Calculated properties

Mg2ZnO3 in I4/mmm, at 4 GPa by revTPSS -> theoretical direct gap E_g,dir 3.627 eV
ordered ZnS0.5Se0.5 in #156, pressurized to 2 GPa by DFT-HSE06 -> theoretical direct gap E_g,dir 2.789 eV
Mg4ZnS4Te in #82 by LC-ωPBE -> theoretical direct gap E_g,dir 8.666 eV
arsenopyrite-type iridium pernitride, biaxial ε_∥ = -2.4%, (010) plane by DFT (LDA) -> theoretical direct gap E_g,dir 1.157 eV